compound  symmetry  method  remark  net magnetic moment [μB/atom]
rhombohedral antimony  #166  r2SCAN+rVV10  -  0.00
indium(I) bromide  #63  HSE06+D3  -  0.00
Sc3Hg2N2  #166  r²SCAN  -  0.00
tungsten diarsenide  #12  r²SCAN  -  0.00
Li2MgPtTi2O8  #96  r²SCAN  -  0.00
Mo3Sb  #129  r²SCAN  -  0.00
La4GeN2  Cmcm  r²SCAN  -  0.00
AgAu2  Immm  r²SCAN  -  0.00
LuBiMg2O6  #146  r²SCAN  -  0.00
Zn2SnSiN4  Pmn21  HSE  -  0.00
ruthenium diboride  #194  r²SCAN  -  0.00
tricobalt tellurate  #146  r2SCAN+U+rVV10  the magnetic order is undecided  0.00
Pd2In3  #164  r²SCAN  -  0.00
BaNbSbO6  #149  r²SCAN  -  0.00
Sc9Hf4Al7C16  R3m  r²SCAN  -  0.00
CuMgTeSe3O10  #2  r2SCAN+U+rVV10  -  0.00
RbYHf2O6  #123  r2SCAN+rVV10  -  0.00
BaSrRu2Rh2As4  #115  r²SCAN  -  0.00
Mg31Pd2Zr15O64  Pm  r²SCAN  -  0.00
Zn2InGa2As3Te2  #5  r2SCAN+rVV10  -  0.00
K2BiF7  #14  HSE  -  0.00
Bi2O5  C2/c  HSE  -  0.00
SnWO4  Pnna  r2SCAN+U  -  0.00
SnGe19Si12  #217  r²SCAN  -  0.00
NaV2O4F  #59  HSE  -  0.00
BaHf6N9  #2  r²SCAN  -  0.00
InAlO3  C2/c  r²SCAN  -  0.00
Al16Hf7PO39N  #1  r2SCAN0  -  0.00
AlSbI4Br2  #2  r2SCAN+rVV10  -  0.00
silver zinc tin sulfide  #6  r2SCAN+rVV10  -  0.00
Hf2Os3Al2  #139  r²SCAN  -  0.00
Hf4ZnC2Bi2  #160  r²SCAN  -  0.00